Within r2SCAN-D4//ωB97X-D3(BJ), the process e⁻ + ZnCl2(OH2) → ZnCl2⁻ + H2O (DEA, gas phase) (remark: not checked against measurements) is found to have a thermochemical threshold Eth(0 K) of -0.63 eV.
the gas-phase DI channel e⁻ + CF3CH=CF2 → 2e⁻ + CF3CHCF + F⁺ (parent molecule: 1,1,3,3,3-pentafluoropropene) was studied in PBE0-D3(BJ)//ωB97X-D3(BJ), where its thermochemical threshold Eth(0 K) equals 22.83 eV.
the polar dissociation of an isolated SnHBr3 molecule to SnHBr2⁺ and Br⁻ by electron impact was studied in PBE0-D3(BJ)//ωB97X-D3(BJ) (remark: not checked against measurements), where its thermochemical threshold Eth(0 K) equals 7.83 eV.
the gas-phase dissociative electron attachment e⁻ + Si(OH)(OtBu) → Si(OtBu) + OH⁻ was studied in PBE0-D3(BJ)//ωB97X-D3(BJ) (remark: not checked against measurements), where its thermochemical threshold Eth(0 K) equals 3.53 eV.
the gas-phase dissociative electron attachment e⁻ + ZrH → Zr⁻ + H was studied in r2SCAN-D4//ωB97X-D3(BJ) (remark: not checked against measurements; a ground state's spin is unsure; an atom's spin-orbit lowering may be too small), where its thermochemical threshold Eth(0 K) equals 2.22 eV.
Within ωB97M-V//ωB97X-D3(BJ), the gas-phase dissociative electron attachment e⁻ + Ti(OMe)4(OH2) → Ti(OMe)4⁻ + H2O (remark: not checked against measurements) is found to have a thermochemical threshold Eth(0 K) of -0.16 eV.
the gas-phase ion-pair formation e⁻ + TeHCl → TeH⁺ + Cl⁻ + e⁻ was studied in r2SCAN-D4//ωB97X-D3(BJ) (remark: not checked against measurements), where its thermochemical threshold Eth(0 K) equals 7.97 eV.
the gas-phase dissociative ionization e⁻ + SeMe(iPr) → SeMe⁺ + iPr + 2 e⁻ was studied in PBE0-D3(BJ)//ωB97X-D3(BJ) (remark: not checked against measurements), where its thermochemical threshold Eth(0 K) equals 11.23 eV.